## anatase TiO₂ (I41/amd) doped with Sb on 1.56% of the Ti sites (4.6×10²⁰ cm⁻³), neutral dopants on a regular lattice, r2SCAN cell of the dopant-free crystal, SOC off
LAK on r2SCAN geometries results
remark: not checked against measurements
free-electron count per dopant: 1

## MgZnO2 (Pmc21) with Ce on 12.5% of the Mg sites (2.6×10²¹ cm⁻³), ordered alloy, periodic array of neutral dopants, at the undoped r2SCAN lattice, no spin-orbit coupling
TASK on r2SCAN geometries results
remark: not checked against measurements; one dopant per cell can't show mixed charge states
free-electron count per dopant: 1

## Bi-substituted 4H-SiC (P63mc, dopant concentration 7.6×10²⁰ cm⁻³, 1.56% of C positions), neutral impurity under periodic boundary conditions, hexagonal-layer site surrounded by 4 Si, site-symmetry group 3m, cell held at the undoped r2SCAN lattice, without spin-orbit coupling
HSE06 on r2SCAN geometries results
remark: not checked against measurements; another form is close in energy, and other methods may prefer it; one dopant per cell can't show mixed charge states
free-electron count per dopant: 1

## 2H-WSe₂ (P63/mmc) substitutionally doped with bromine to 5.0×10²⁰ cm⁻³ (1.56% of the selenium sites), neutral dopants periodically arranged in the layered bulk, cell fixed to the undoped r2SCAN+rVV10 one, spin-orbit interaction omitted
LAK on r2SCAN+rVV10 geometries results
remark: not checked against measurements; one dopant per cell can't show mixed charge states
free-electron count per dopant: 1

## c-SrTiO₃:La (Pm-3m) with La_Sr on 12.5% of Sr sites, 2.1×10²¹ cm⁻³, neutral dopants on a regular lattice, r2SCAN cell of the dopant-free crystal, SOC off
LAK on r2SCAN geometries results
remark: not checked against measurements; forms that distort the whole host were lower
free-electron count per dopant: 1

## R3m-structured InGaZnO₄ with 4.9×10²⁰ Zr atoms per cubic centimeter in place of 4% of its In atoms, non-SOC calculation, crystal with distinct Ga and Zn layers, ordered array of charge-neutral dopants, undoped lattice constants from r2SCAN
LAK on r2SCAN geometries results
remark: not checked against measurements
free-electron count per dopant: 1

## Zn₂SnO₄ (P₄₁₂₂) with In at 3.1×10²¹ cm⁻³ on 12.5% of Zn sites, neutral dopants periodically arranged on sites of symmetry 2 with 4-fold oxygen coordination, undoped lattice constants from r2SCAN, SOC omitted
HSE06 on r2SCAN geometries results
remark: not checked against measurements; another form is close in energy, and other methods may prefer it
free-electron count per dopant: 1

## In2O3 (Ia-3) with F on 1.04% of the O sites (4.8×10²⁰ cm⁻³), periodic array of neutral dopants, at the undoped r2SCAN lattice, no spin-orbit coupling
TASK on r2SCAN geometries results
remark: not checked against measurements
free-electron count per dopant: 1

## I-doped SnO₂ (P42/mnm, 3.12% of O sites substituted, 1.7×10²¹ cm⁻³), periodic array of neutral dopants, undoped r2SCAN lattice, site symmetry m, no SOC
HSE06 on r2SCAN geometries results
remark: not checked against measurements; the host is distorted throughout the cell; another form is close in energy, and other methods may prefer it
free-electron count per dopant: 1

## wurtzite CdSe (P63mc) with I on 1.39% of the Se sites (2.4×10²⁰ cm⁻³), periodic array of neutral dopants, at the undoped r2SCAN+rVV10 lattice, no spin-orbit coupling
LAK on r2SCAN geometries results
remark: not checked against measurements
free-electron count per dopant: 1